Within HSE06 hybrid DFT, Al on Si's site next to Si on C's site in 4H-SiC (P63mc) (4H polytype, charge 0, spin 1/2, on the quasi-cubic site of C and the quasi-cubic site of Si, about C3v symmetry, nucleus: Si with 4 C at 1.90 Å, 3.2 Å from the atom with the most spin) (remark: the isotropic part lacks core polarization) is found to have a ²⁹Si A-tensor principal component of least magnitude of -24.1 MHz, a ²⁹Si principal hyperfine coupling constant (intermediate in magnitude) of -24.1 MHz and a silicon-29 hyperfine interaction along the principal axis of strongest coupling of -25.0 MHz.